DFT results

[HSE06 (partly with r2SCAN force constants) + T-matrix and Boltzmann transport] rutile GeO2 (space group P4_2/mnm, tetragonal), interstitial Mg atom (Mg_i), defects of charge +2, no scattering by free electrons or holes, mean over crystal directions (remark: the same calculation in r2SCAN missed its lab check on dopants that give free carriers; the defect's scattering is probably a little low): threshold defect concentration (10% decrease in lattice thermal conductivity κ_lat, 300 K) = 1.4e+19 per cm³, threshold defect concentration (50% decrease in lattice thermal conductivity κ_lat, 300 K) = 2.3e+20 per cm³
[r2SCAN + T-matrix and Boltzmann transport] zinc-blende ZnSe (space group F-43m, cubic), vacancy on Se's site, q = +2, no scattering by free electrons or holes (remark: this method missed its lab check on dopants that give free carriers; the defect's scattering is probably a little low; a lower structure may have been missed; this charge state may not be the stable one): threshold defect concentration (10% decrease in lattice thermal conductivity κ_lat, 300 K) = 8.1e+18 per cm³, threshold defect concentration (50% decrease in lattice thermal conductivity κ_lat, 300 K) = 1.1e+20 per cm³
[r2SCAN + T-matrix and Boltzmann transport] monoclinic Ga2O3, interstitial Al atom (Al_i), defects of charge +3, no scattering by free electrons or holes, mean over crystal directions (remark: this method missed its lab check on dopants that give free carriers; the defect's scattering is probably a little low): threshold defect concentration (10% decrease in lattice thermal conductivity κ_lat, 300 K) = 1.7e+19 per cm³, threshold defect concentration (50% decrease in lattice thermal conductivity κ_lat, 300 K) = 2.8e+20 per cm³
[HSE06 (partly with r2SCAN force constants) + T-matrix and Boltzmann transport] zinc-blende GaAs (space group F-43m, cubic), Au at the Ga position (Au_Ga), charge-neutral, N↑ − N↓ = 2 (remark: the same calculation in r2SCAN missed its lab check; leaves out scattering by the defect's spin or reorientation; rough, as its electronic state depends on the k-points): threshold defect concentration (10% decrease in lattice thermal conductivity κ_lat, 300 K) = 1.5e+18 per cm³, threshold defect concentration (50% decrease in lattice thermal conductivity κ_lat, 300 K) = 4.2e+19 per cm³
[r2SCAN + T-matrix and Boltzmann transport] β-Si3N4, H at the N position (H_N), H at the 2c N site (threefold axis), charge state -2, relaxed off-centre like an interstitial beside a vacancy, free-carrier scattering excluded, isotropic average (remark: this method missed its lab check on dopants that give free carriers; the defect's scattering is probably a little low; this method makes the pure crystal's conductivity far too high; a defect's relative effect may be much too large): threshold defect concentration (10% decrease in lattice thermal conductivity κ_lat, 300 K) = 6.7e+18 per cm³, threshold defect concentration (50% decrease in lattice thermal conductivity κ_lat, 300 K) = 8.8e+19 per cm³
[HSE06 (partly with r2SCAN force constants) + T-matrix and Boltzmann transport] zinc-blende AlP, interstitial H atom (H_i), q = -1, no scattering by free electrons or holes (remark: the same calculation in r2SCAN missed its lab check on dopants that give free carriers; the defect's scattering is probably a little low; rough, as an atom is too loosely held to be harmonic): threshold defect concentration (10% decrease in lattice thermal conductivity κ_lat, 300 K) = 2.7e+18 per cm³, threshold defect concentration (50% decrease in lattice thermal conductivity κ_lat, 300 K) = 6.6e+19 per cm³
[PBEsol (partly with r2SCAN force constants) + T-matrix and Boltzmann transport] wurtzite GaN (space group P6_3mc, hexagonal), interstitial Zn atom (Zn_i), neutral defect, directionally averaged (remark: the same calculation in r2SCAN missed its lab check): threshold defect concentration (10% decrease in lattice thermal conductivity κ_lat, 300 K) = 4.4e+18 per cm³, threshold defect concentration (50% decrease in lattice thermal conductivity κ_lat, 300 K) = 6.4e+19 per cm³
[HSE06 (partly with r2SCAN force constants) + T-matrix and Boltzmann transport] cubic diamond (C), Be on a lattice site (Be_C), net charge: +1, unpaired electrons: 3, free-carrier scattering omitted (remark: the same calculation in r2SCAN missed its lab check on dopants that give free carriers; leaves out scattering by the defect's spin or reorientation; from a small supercell, whose images affect the defect strongly): threshold defect concentration (10% decrease in lattice thermal conductivity κ_lat, 300 K) = 2.7e+18 per cm³, threshold defect concentration (50% decrease in lattice thermal conductivity κ_lat, 300 K) = 4.4e+19 per cm³
[HSE06 (partly with r2SCAN force constants) + T-matrix and Boltzmann transport] zinc-blende AlAs, Cr at the Al position (Cr_Al), net charge: -1, unpaired electrons: 4, free-carrier scattering omitted (remark: the same calculation in r2SCAN missed its lab check on dopants that give free carriers; the defect's scattering is probably a little low; leaves out scattering by the defect's spin or reorientation; from a small supercell, whose images affect the defect strongly; the force constants are rough): threshold defect concentration (10% decrease in lattice thermal conductivity κ_lat, 300 K) = 1.2e+18 per cm³, threshold defect concentration (50% decrease in lattice thermal conductivity κ_lat, 300 K) = 1.8e+19 per cm³
[PBEsol (partly with r2SCAN force constants) + T-matrix and Boltzmann transport] AlSb (space group F-43m, cubic), interstitial Fe atom (Fe_i), net charge: +1, unpaired electrons: 3, free-carrier scattering omitted (remark: the same calculation in r2SCAN missed its lab check on dopants that give free carriers; the defect's scattering is probably a little low; leaves out scattering by the defect's spin or reorientation; sensitive to a small gap between the defect's levels): threshold defect concentration (10% decrease in lattice thermal conductivity κ_lat, 300 K) = 8.5e+18 per cm³, threshold defect concentration (50% decrease in lattice thermal conductivity κ_lat, 300 K) = 1.3e+20 per cm³
[PBEsol (partly with r2SCAN force constants) + T-matrix and Boltzmann transport] 4H-SiC, Re at the C position (Re_C), 4H phase, quasicubic C site, +1 charge state, spin moment 2 μB, Re displaced from the lattice site, without scattering by free carriers, direction-averaged (remark: the same calculation in r2SCAN missed its lab check on dopants that give free carriers; the defect's scattering is probably a little low; leaves out scattering by the defect's spin or reorientation; from a small supercell, whose images affect the defect strongly): threshold defect concentration (10% decrease in lattice thermal conductivity κ_lat, 300 K) = 7.4e+17 per cm³, threshold defect concentration (50% decrease in lattice thermal conductivity κ_lat, 300 K) = 1.8e+19 per cm³
[PBEsol (partly with r2SCAN force constants) + T-matrix and Boltzmann transport] BN (space group F-43m), interstitial Al, charge +1, no free-carrier scattering (remark: the same calculation in r2SCAN missed its lab check on dopants that give free carriers; the defect's scattering is probably a little low; from a small supercell, whose images affect the defect strongly): threshold defect concentration (10% decrease in lattice thermal conductivity κ_lat, 300 K) = 1.4e+18 per cm³, threshold defect concentration (50% decrease in lattice thermal conductivity κ_lat, 300 K) = 2.2e+19 per cm³